Computed values

Task: estimate the r2SCAN+rVV10 result for a sheet of GaTe (-2% biaxial strain in its plane).
Answer: electron effective mass m* 0.28 m₀

Task: estimate the GGA-PBE result for Sc2GeSiO7 [Cm].
Answer: electron effective mass m* 2.38 m₀

Task: estimate the rVV10 result for Ge2Sc2Te5 [P-3m1] (+3% uniaxial deformation along [1-100]) (remark: doubtful).
Answer: electron effective mass m* 0.39 m₀

Task: estimate the PW91 result for CdZnS2 [P3m1] (same cell size and shape as CdZnSe2).
Answer: electron effective mass m* 0.12 m₀

Q: What does r²SCAN give for Ba3PbS4 [Pm-3m]?
A: The electron effective mass m* is 0.24 m₀.

Task: estimate the rev-vdW-DF2 result for Zn5Ge3O8 [Cm].
Answer: electron effective mass m* 0.17 m₀

Task: estimate the r²SCAN result for Sr3HfTi2O9 [P4/mmm].
Answer: electron effective mass m* 0.68 m₀

Task: estimate the GGA-PBE result for YLuSi2O7 [C2] (biaxially strained by -1.5% in the (001) plane).
Answer: electron effective mass m* 0.48 m₀